First-principles data

Zr4Co7Cu [R-3m]
functional: DFT-r2SCAN
max. atomic moment: 1.57 μ_B
μ_0M_s: 0.46 T
absolute DOS spin polarization at E$_F$: 5 %

Ba$_3$IF$_5$ [P4/nmm, no. 129]
functional: DFT-r2SCAN
density ρ: 5.00 g/cm³
energy relative to competing phases: 8 meV per atom
atomization energy per atom: 5.16 eV per atom

Bi$_2$NiO$_4$ (bismuth nickel oxide) [P4/ncc, no. 130]
functional: DFT-r2SCAN
E$_f$: -1.2 eV per atom

SrNd2Os3Si9 [Fmm2], (111) surface
functional: DFT-r2SCAN
surface energy per unit area: 1.5 J/m²

OsAlNF$_6$ [C2/m, no. 12]
functional: r²SCAN+rVV10
net magnetic moment μ: 0.0 Bohr magnetons per atom

Ba$_{12}$Lu$_{23}$AuO$_{48}$ (barium lutetium gold oxide) [P1, no. 1]
functional: DFT-HSE06
calculated band gap in the presence of spin-orbit coupling: 2.91 eV

Y$_4$GaThS$_4$ (yttrium gallium thorium sulfide) [I4/m, no. 87], (310) surface
functional: DFT-r2SCAN
remark: on (310), N next to Th, H to Ga and Th
E$_a$(NH$_3$* dissociation, r2SCAN): 0.89 eV
r2SCAN TS energy for NH$_3$ dissociation relative to the gas-phase molecule and clean surface: -0.08 eV

Hf$_5$TiC$_6$ (hafnium titanium carbide) [P4/mmm, no. 123], (110) surface
functional: DFT-r2SCAN
surface energy per unit area: 1.8 J/m²